Calculated properties

Q: What does r²SCAN give for the HgBiAs (11-20) surface in #160 (10.0 Å film)?
A: The ionization potential is 4.30 eV.